Calculated properties

β-Si3N4(0001) surface with 6.0 OH groups and 6.0 NH groups per nm², etch step (*N)SiF3 + HF(g) + H2O(g) → *NH + H2O(g) + SiF4(g) (HF breaking the last Si-N back bond, with H2O as the proton's relay; once the site has reacted with 2 HF), periodic slab with a lateral area of 1.50 nm²; HSE06-D3(BJ)//r2SCAN+rVV10 with a CCSD(T) cluster correction (remark: r2SCAN+rVV10 missed its lab check on barriers; the surface is metastable, as it has a lower form); activation energy E_a with respect to the adsorbed reactant state: 1.55 eV; transition-state energy relative to the separated reactants: 0.49 eV; E_a,rev (from adsorbed products): 2.18 eV
clean Si(111)-2×2 with adatoms, reaction SiH3Cl(g) → SiH2Cl* + H* (dissociative adsorption; SiH2Cl goes to the Si rest atom and H to the Si adatom) at an adatom and the nearest rest atom (bare Si and bare Si), 1.54 nm² cell; r2SCAN+rVV10 (remark: this method missed its lab check on barriers); reaction barrier with respect to the adsorbed initial state: 0.52 eV; transition-state energy relative to the separated reactants: 0.16 eV; E_a,rev: 2.16 eV; overall E_a (max. rise from any state to a later state): 0.52 eV
hydroxylated anatase TiO2(001), with 4.7 terminal OH per nm², etch step HCl(g) → Cl (on 1 Ti) + H (on 1 O) (HCl splitting its H-Cl bond, starting over Ti and O), lateral cell area of 1.28 nm²; rev-vdW-DF2//r2SCAN+rVV10 (remark: not checked against measurements); energy barrier from the adsorbed state: 0.23 eV; transition-state energy relative to the separated reactants: 0.00 eV; reverse reaction barrier: 0.30 eV; overall activation barrier (maximum energy increase from any state to a subsequent one): 0.23 eV
clean Mo(110), reaction imidazole → N2C3H3* + H* (by N-H scission), lateral cell area: 1.12 nm²; optB88-vdW//r2SCAN+rVV10 (remark: r2SCAN+rVV10 missed its lab check on barriers); reaction barrier from the adsorbed state: 0.95 eV; transition-state energy relative to the separated reactants: -1.21 eV
clean (2×2)-reconstructed GaAs(111)B surface, reaction In(CH3)3(g) → In(CH3)2* + CH3* (dissociative adsorption) at two atoms of one trimer (bare As and bare As), 1.66 nm² slab cell; r2SCAN+rVV10 (remark: this method missed its lab check on barriers); energy barrier measured from the adsorbed state: 1.20 eV; transition-state energy relative to the separated reactants: 0.61 eV; effective energy barrier (largest climb from any state to any later state on the path): 1.20 eV
Cu2O(100) with 5.6 bridging OH/nm² (model of native copper oxide), reaction Ru(cymene)(chd) → C16H21Ru* + H* (by C-H scission; Ru(cymene)(chd) = (1,3-cyclohexadiene)(p-cymene)ruthenium), lateral cell area: 1.43 nm²; optB88-vdW//r2SCAN+rVV10 (remark: r2SCAN+rVV10 missed its lab check on barriers; a lower path may exist; crowded by its periodic images); reaction barrier from the adsorbed state: 1.61 eV
bare WC(0001), ending in W, reaction [C6H5N]H* + Ru(EtCp)2 → [C6H5N]Ru(EtCp)* + EtCpH (Ru(EtCp)2 = bis(ethylcyclopentadienyl)ruthenium) at a full inhibitor layer of aniline (bound by aniline → C6H6N* + ½ H2; 3.4 per nm²), lateral cell area: 0.88 nm²; optB88-vdW//r2SCAN+rVV10 (remark: not checked against measurements; crowded by its periodic images); reaction barrier from the adsorbed state: 2.01 eV
BPSG with an atomic ratio B:P:Si = 3:2:14 (modeled as Si28B6P4O75), reaction P-O + H2 → P-H + H-O of one molecule with one P-O bond, at the bond with the most stable TS found; r2SCAN+rVV10 (remark: barely checked against measurements; the glass is a bond-switching model; probably about 0.2 eV too low, to judge by coupled cluster on molecules; a higher saddle may lie on the way; the H passes by way of another atom); activation energy relative to the molecule's lowest-energy state next to the bond: 1.05 eV
bilayer-stepped 4H-SiC(000-1), otherwise H-saturated, reaction SiCl3CH3(g) → SiCl2CH3* + Cl* (dissociative adsorption; SiCl2CH3 goes to the C atom and Cl to the Si atom) at an atom of a step's edge and a top atom bonded to it (bare Si and bare C), 2.62 nm² slab cell; r2SCAN+rVV10 (remark: this method missed its lab check on barriers); energy barrier measured from the adsorbed state: 0.19 eV; transition-state energy relative to the separated reactants: -0.35 eV; E_a,rev: 2.88 eV; effective energy barrier (largest climb from any state to any later state on the path): 0.19 eV
clean Si(001)-(2×1) with one As atom in the nearest equivalent top-layer site not bonded to the reaction site, reaction Si2H6(g) → Si2H5* + H* (dissociative adsorption) at the two atoms of one dimer (bare Si and bare Si), 2.36 nm² slab cell; rev-vdW-DF2//r2SCAN+rVV10 (remark: r2SCAN+rVV10 missed its lab check on barriers); energy barrier measured from the adsorbed state: 0.26 eV; transition-state energy relative to the separated reactants: -0.32 eV; E_a,rev: 2.06 eV; effective energy barrier (largest climb from any state to any later state on the path): 0.26 eV
α-cristobalite SiO2(101) with 4.9 single silanols per nm², reaction O-Hf(NEtMe)3* + MeOH → O-Hf(NEtMe)2(OMe)* + HNEtMe (co-reactant's ligand exchange; following O-H* + Hf(NEtMe)4 → O-Hf(NEtMe)3* + HNEtMe; the grafted Hf is bonded to one O and one OH of the surface), 1.63 nm² cell; ωB97M-V//r2SCAN+rVV10 (remark: r2SCAN+rVV10 missed its lab check on barriers; a barrierless path may exist); energy barrier measured from the adsorbed state: 0.28 eV; transition-state energy relative to the separated reactants: -0.57 eV; E_a,rev (from adsorbed products): 0.44 eV; overall reaction barrier, maximum energy rise from any state to a subsequent state, including product desorption: 0.74 eV
amorphous HfO2 with 6.7 F per nm², reaction F* + SiMe3(NMe2) → NMe2* + SiMe3F (SiMe3(NMe2) = (dimethylamino)trimethylsilane), 1.19 nm² cell; optB88-vdW//r2SCAN+rVV10 (remark: r2SCAN+rVV10 missed its lab check on barriers; one patch of a glass that a learned potential made; the slab has a lower form); reaction barrier from the adsorbed state: 1.58 eV; transition-state energy relative to the separated reactants: 0.01 eV
GaN(10-10) with full NH2 coverage of the surface Ga sites and full H coverage of the surface N sites (one per site), reaction NH2* + H2S → SH* + NH3 (surface group's replacement), 0.99 nm² slab cell; ωB97M-V//r2SCAN+rVV10 (remark: not checked against measurements; a higher saddle may lie on the way; the saddle covers only a later part of the step); activation barrier relative to the start of the reaction pathway: 0.98 eV; transition-state energy relative to the separated reactants: 0.41 eV; E_a,rev (from adsorbed products): 1.26 eV
bare W(110), reaction SiMe2(NMe2)2 → SiMe2(NMe2)* + NMe2* (SiMe2(NMe2)2 = bis(dimethylamino)dimethylsilane), 1.13 nm² cell; optB88-vdW//r2SCAN+rVV10 (remark: r2SCAN+rVV10 missed its lab check on barriers; crowded by its periodic images); reaction barrier from the adsorbed state: 0.38 eV; transition-state energy relative to the separated reactants: -1.23 eV
amorphous Al2O3 with 7.2×10¹⁴ OH/cm², reaction O-H* + Si2H6 → O-SiH2(SiH3)* + H2, lateral cell area: 1.11 nm²; rev-vdW-DF2//r2SCAN+rVV10 (remark: r2SCAN+rVV10 missed its lab check on barriers; includes a surface proton's move; one patch of a glass that a learned potential made; the slab has a lower form); reaction barrier from the adsorbed state: 1.00 eV
bare Ge(001)-(2×1) surface, biaxial strain −3.0%, reaction SiH2Cl2(g) → SiHCl2* + H* (dissociative adsorption) at the two atoms of one dimer (bare Ge and bare Ge), 2.41 nm² slab cell; HSE06-D3(BJ)//r2SCAN+rVV10 (remark: r2SCAN+rVV10 missed its lab check on barriers); energy barrier measured from the adsorbed state: 0.65 eV; transition-state energy relative to the separated reactants: 0.06 eV; E_a,rev: 1.97 eV; effective energy barrier (largest climb from any state to any later state on the path): 0.65 eV